Computed values

PBEsol ΔSCF on HSE06 geometries predicts that an O atom (bonded to 2 Si at 1.63 to 1.65 Å with an angle of 132°; 3.3 Å from the defect's centre; 1.7 Å into the amorphous SiO2 from the interface) at an O vacancy (charge 0; 0.4 Å into the Si from the interface) in a stack of model 3 of the SiO2/Si(001) interface (remark: atoms' shifts narrowly missed their lab check; one small model of the interface) has an O 1s chemical shift relative to the same atom in the absence of the defect of 0.03 eV, an O 1s core-level shift in the initial-state approximation, with respect to the same atom in the absence of the defect of 0.06 eV and a core-hole screening contribution to the O 1s shift with respect to the same atom in the absence of the defect of -0.03 eV.
transition-state theory on rev-vdW-DF2//r²SCAN+rVV10 predicts that the reaction Ru(tmm)(CO)3 → Ru(CO)3* + tmm* (Ru(tmm)(CO)3 = tricarbonyl(trimethylenemethane)ruthenium) at a full inhibitor layer of aniline (bound by aniline → C6H6N* + ½ H2; 5.4 per nm²) on clean Cu(111) surface (surface cell area 1.48 nm², p = 10 Pa) (remark: not checked against measurements; a structure isn't fully relaxed; a surface atom is drawn up, over an unknown barrier; from a constrained structure, not a true saddle; its electronic state is in doubt; with estimated vibrations) has an Arrhenius activation energy E_a with the adsorbed state as initial state, T = 250 °C of 3.36 eV, a log10 of the rate constant from the adsorbed state in s⁻¹ at 250 °C of -19.1 and a log10 of the reactive uptake coefficient at 250 °C of -34.8.